Simulation summary

1. 3C-SiC, point defect Ru$_{\mathrm{C}}$, neutral: HSE06 (remark: from a small supercell, whose images affect the defect strongly) ruthenium–silicon distance for the 4 closest silicon neighbors 2.15 Å, stretching force constant between ruthenium and each of its 4 nearest silicon atoms 20.2 eV/Å²